First-principles data

We ran r2SCAN, Reuss's bound at 300 K on rock-salt NbC in Fm-3m and found that its B_R (300 K, r2SCAN) is 300.8 GPa. In experiments on it, the bulk modulus is 296 GPa.
We ran r2SCAN on TaNi4Pb (001) in No. 129 (non-spin-polarized) and found that its WF is 4.4 eV.